Simulation summary

Within r2SCAN+rVV10, Hf₄Ge₂Si₄SbTe in Amm2, orthorhombic is found to have a modulus of rigidity of 77 GPa and an E-modulus of 190 GPa.

Within DFT (r2SCAN), NbOsSb (niobium osmium antimonide) in Pnma, orthorhombic is found to have a modulus of rigidity of 59 GPa and an E-modulus of 159 GPa.

Within DFT (r2SCAN), LiSrSb (lithium strontium antimonide) in P6₃/mmc, hexagonal is found to have a modulus of rigidity of 30 GPa and an E-modulus of 70 GPa.

Pd₅CuAu₃In intermetallic in C2/m, monoclinic was studied in DFT (r2SCAN), where its modulus of rigidity equals 37 GPa and its E-modulus equals 104 GPa.

Within r2SCAN+rVV10, NaSr₅Ni₆Ir₂Zn₂Si₂ in P3̄m1, trigonal is found to have a modulus of rigidity of 18 GPa and an E-modulus of 48 GPa.

Within DFT (r2SCAN), RbSc3Hf2N6 in P-3m1 is found to have a modulus of rigidity of 110 GPa and an E-modulus of 271 GPa.

Ba₂Hf₆N₉ (barium hafnium nitride) in P3̄1m, trigonal was studied in DFT (r2SCAN), where its modulus of rigidity equals 93 GPa and its E-modulus equals 233 GPa.

Within DFT (r2SCAN), GaAl₅O₉ (gallium aluminum oxide) in P3̄, trigonal is found to have a modulus of rigidity of 151 GPa and an E-modulus of 378 GPa.